DFT results

## Tm4O4(BO3)Cl (space group P21/c)
HSE06 results
remark: 4f levels left out
calculated E$_{g}$^dir: 6.53 eV

## NiSeO$_{2}$ (space group #1)
r2SCAN+U results
distance to the convex hull: 320 meV atom⁻¹
density: 4.88 g/cm^3

## Na$_{2}$CaUO$_{4}$ (space group #10)
r2SCAN+U results
average net Bader charge per Na atom: 0.87 e
average net Bader charge per Ca atom: 1.54 e
average net Bader charge per U atom: 2.42 e
average net Bader charge per O atom: -1.42 e

## Ta6SnSb (space group Pm-3)
r2SCAN results
ΔE$_{f}$: -0.13 eV atom⁻¹

## FrRbI$_{2}$ (space group #166)
r2SCAN+rVV10 results
principal EFG component V$_{zz}$ at the Fr site: -5.88 ×10²¹ V/m²
η$_{Q}$(Fr): 0.00
principal EFG component V$_{zz}$ at the Rb site: 0.79 ×10²¹ V/m²
η$_{Q}$(Rb): 0.00
magnitude of C$_{Q}$(Rb): 2.56 MHz
highest nuclear quadrupole resonance frequency of rubidium: 1.28 MHz

## BaIrGa (space group #194)
r2SCAN results
plasma frequency: 3.63 eV
RMS Fermi velocity: 5.88 ×10⁵ m/s
ρ$_{0}$ × λ: 22.9 ×10⁻¹⁶ Ω m²
lowest plasma frequency ω$_{p}$: 2.94 eV
plasma frequency along the direction where it is highest: 3.94 eV
ρλ product along the best axis: 20.7 ×10⁻¹⁶ Ω m²

## Sr$_{3}$PdGe$_{3}$ (space group #12)
r2SCAN results
principal EFG component V$_{zz}$ at the Pd site: 15.1 ×10²¹ V/m²
η$_{Q}$(Pd): 0.29
magnitude of C$_{Q}$(Pd): 240 MHz
highest nuclear quadrupole resonance frequency of palladium: 71.0 MHz

## Ni3IrTe8 (space group C2/m)
r2SCAN+rVV10 results
Ni 3d partial density of states at the Fermi level per eV per Ni atom: 0.44
Ir 5d partial density of states at the Fermi level per eV per Ir atom: 0.23
Te 5s partial density of states at the Fermi level per eV per Te atom: 0.022
Te 5p partial density of states at the Fermi level per eV per Te atom: 0.37

## Zr$_{4}$Co$_{2}$In$_{3}$Sn$_{2}$ (space group #10)
r2SCAN results
Fermi-level density of states: 0.45 per eV per atom

## Mg$_{2}$Hg (space group #62)
r2SCAN results
Fermi-level density of states: 0.34 per eV per atom

## TiW$_{4}$Cr (space group #12)
r2SCAN results
lightness (L*): 80
a* (CIELAB colour): 0.00
CIELAB b*: 1
chroma in the CIE L*a*b* colour space: 1

## UFeSi (space group #62)
r2SCAN results
Im ε$_{inter}$ at ħω = 0.5 eV: 62
Im ε$_{inter}$ at ħω = 0.75 eV: 49
Im ε$_{inter}$ at ħω = 1 eV: 39
Im ε$_{inter}$ at ħω = 1.25 eV: 37
Im ε$_{inter}$ at ħω = 1.5 eV: 34
Im ε$_{inter}$ at ħω = 2 eV: 23

## Cr3Mn3P2 (space group C2)
r2SCAN results
Fermi-level density of states: 0.57 per eV per atom

## La2Au4GaGe3 (space group P-4m2)
r2SCAN results
magnitude of C$_{Q}$(Ga): 26.6 MHz
highest nuclear quadrupole resonance frequency of gallium: 13.3 MHz

## BaPt$_{4}$B (space group #191)
r2SCAN results
shear modulus: 47.7 GPa
modulus of elasticity: 130 GPa
lateral contraction ratio ν: 0.37
density: 14.8 g/cm^3
bulk modulus B: 160 GPa
Ranganathan–Ostoja-Starzewski anisotropy index: 0.34

## CaAu6Zn (space group P4/mmm)
r2SCAN results
Fermi-level density of states: 0.33 per eV per atom

## Li3Pb2PaS6 (space group C2/m)
HSE06 results
calculated E$_{g}$: 2.35 eV

## Co$_{2}$Zn (space group #139)
r2SCAN results
ΔE$_{f}$: 0.02 eV atom⁻¹

## Ba$_{2}$Ag$_{5}$In$_{4}$ (space group #69)
r2SCAN results
lightness (L*): 82
a* (CIELAB colour): 1
CIELAB b*: 3
chroma in the CIE L*a*b* colour space: 3

## LaCu$_{2}$Sb$_{2}$O$_{4}$S$_{2}$ (space group #139)
r2SCAN+rVV10 results
S 3p partial density of states at the Fermi level per eV per S atom: 0.68

## pyrite-type palladium(II) fluoride
r2SCAN shifted to the HSE06 gap results
long-wavelength refractive index: 1.97
high-frequency dielectric constant: 3.90
optical constant n at 589 nm: 2.09
Abbe's number: 10
direct optical absorption onset E$_{onset}$ at 1 μm⁻¹: 3.27 eV
calculated energy difference ΔE (absorption onset minus band gap): 0.24 eV

## Fe$_{2}$NiIr (space group #139)
r2SCAN results
absolute local spin moment on Fe including SOC: 3.12 Bohr magnetons

## K$_{2}$Zn$_{3}$RhF$_{12}$ (space group #12)
r2SCAN results
magnetic moment: 0.05 μB/atom

## C$_{12}$H$_{10}$Cl$_{2}$HgN$_{4}$ (space group #2)
r2SCAN + spin-orbit coupling results
r2SCAN E$_{g}$ w/ SOC: 3.37 eV

## ordered Cs$_{0.5}$Rb$_{0.5}$HCl$_{2}$ (space group #97)
r2SCAN+rVV10 shifted to the HSE06 gap results
long-wavelength refractive index: 1.61
high-frequency dielectric constant: 2.60
optical constant n at 589 nm: 1.63
optical anisotropy Δn in the long-wavelength limit: 0.091
birefringence value (Δn) at λ = 589 nm: 0.097
Abbe's number: 49

## C$_{11}$H$_{8}$ClN$_{5}$O$_{7}$ (space group #2)
HSE06 results
calculated E$_{g}$: 2.47 eV

## Na$_{3}$Sc$_{3}$PuS$_{8}$ (space group #166)
r2SCAN results
onset of opposite-spin states below the top of the valence band: 0.55 eV
fully spin-polarised energy range at the bottom of the conduction band: 1.06 eV

## Ba2SnAsP (space group P21/m)
HSE06 results
calculated E$_{g}$^dir: 0.56 eV
calculated electronic band gap E$_{g}$ with SOC included: 0.43 eV
calculated smallest direct gap including spin–orbit coupling (SOC): 0.55 eV

## Cs$_{2}$CdSnTe$_{4}$ (space group #121)
r2SCAN+rVV10 shifted to the HSE06 gap results
ordinary index n$_{o}$ at 589 nm (E ⊥ c): 2.77
index of refraction along c at a wavelength of 589 nm: 3.11

## ScPdZn$_{2}$ (space group #225)
r2SCAN results
number of electrons in occupied 3d states per Sc atom: 2.3
E$_{F}$-referenced center of mass of the occupied Sc 3d partial DOS: -1.85 eV
number of electrons in occupied 4d states per Pd atom: 9.4
E$_{F}$-referenced center of mass of the occupied Pd 4d partial DOS: -3.21 eV
number of electrons in occupied 3d states per Zn atom: 9.9
E$_{F}$-referenced center of mass of the occupied Zn 3d partial DOS: -7.35 eV

## K2TlPaF8 (space group I-4m2)
HSE06 results
calculated E$_{g}$: 4.50 eV

## Ga$_{2}$Se$_{2}$S (space group #9)
r2SCAN results
stiffness matrix element C$_{46}$: -1.9 GPa